[PBEsol] Ti3SiC4 in #215: incompressibility = 179 GPa
[PBE] Ga3As2Bi in #8: incompressibility = 50 GPa
[GFN1-xTB (tight binding)] ordered GaAs0.75P0.25 in #215: incompressibility = 61 GPa
[PET-OMat-S+D3(BJ) (machine-learned potential)] YScIn2N4 in #25: incompressibility = 170 GPa